Formula	Symmetry	Case	Method	Remark	Result
hexagonal Hf2PbC	P63/mmc, no. 194	-	r²SCAN+rVV10+SOC	-	N(E) within ~0.2 eV of E_F 0.357 states/eV per atom
tetragonal Ca4PbTe5	I4/mmm, no. 139	-	r²SCAN+rVV10	-	volume per atom 32.5 Å³ per atom
orthorhombic CsRbAs3	Fmmm, no. 69	-	PBEsol	-	ΔH_f -0.40 eV per atom
cubic Ta3Al2C	P4132, no. 213	(001)-oriented surface, thickness t = 3.5 Å	WC	-	vacuum work function 4.02 eV
monoclinic ordered Mg0.5Zn0.5S	Cm, no. 8	-	LDA	doubtful: it includes the strain energy of another functional's geometry	ΔH_f -1.20 eV per atom
rhombohedral BaSrSeTe	R3m, no. 160	(11-20)-oriented surface, thickness t = 4.6 Å	r2SCAN	-	E_surf 0.52 J/m²
hexagonal InVSe2	P-6m2, no. 187	(11-20)-oriented surface, thickness t = 9.8 Å	HSE06	-	N(E) within ~0.2 eV of E_F 0.293 states/eV per atom
monoclinic ordered MgBr0.5I1.5	Pm, no. 6	-	HSE06+D3	doubtful	m_e* 0.32 m0
monoclinic Rb11SrK4Zn8Ge8	Cm, no. 8	-	PBEsol	doubtful	highest spin magnetic moment among all atomic sites 0.015 μ_B
rhombohedral Ti3WRu4	R-3m, no. 166	neutral antisite Ru on the Ti sublattice (RuTi) (site 2 of 2), 32-atom simulation cell	PBEsol	-	N(E) within ~0.4 eV of E_F 0.685 states/eV per atom
tetragonal TaMoN	P4/nmm, no. 129	(101)-oriented surface, thickness t = 5.7 Å	optB88-vdW	-	vacuum work function 4.30 eV
orthorhombic CdHg3S2Te2	Amm2, no. 38	-	HSE06	-	calculated largest energy gap near the Fermi level 0.205 eV; calculated energy separation between the highest filled and lowest empty states 0.205 eV
rhombohedral NaHS	R3m, no. 160	S-site Sb (SbS), sublattice concentration 1/12	mBEEF	doubtful: it includes the strain energy of another functional's geometry	substitution energy 3.50 eV
orthorhombic Cd2SnO4	Pbam, no. 55	Sn-site Al (AlSn), sublattice concentration 1/4	HSE06	-	substitution energy -0.58 eV
orthorhombic BeZnTe2	Pmc21, no. 26	(010)-oriented surface, thickness t = 7.1 Å	r2SCAN	-	ionisation energy 5.45 eV
monoclinic Na2MnTiS4	P2/m, no. 10	Mn-site Cu (CuMn), sublattice concentration 1/4	r²SCAN+rVV10	doubtful: it includes the strain energy of another functional's geometry	substitution energy 2.22 eV